When the conversion of adsorbed CH₃C(C)CHC(CH₂)CH₃ and adsorbed oxygen into adsorbed CH₃C(C)CHC(CH)CH₃ and adsorbed OH on Ru(0001) is calculated with r²SCAN+rVV10//rev-vdW-DF2 (remark: not checked against measurements), the reaction energy at infinite separation of the adsorbed species is 0.20 eV.
We ran r²SCAN+rVV10 on the reaction SiMe3(NMe2) → C5H14NSi* + H* (by C-H scission; SiMe3(NMe2) = (dimethylamino)trimethylsilane) on bare Cu(100) (1.01 nm² cell) (remark: not checked against measurements) and found that its reaction energy to the adsorbed products, relative to the separated reactants is -0.87 eV.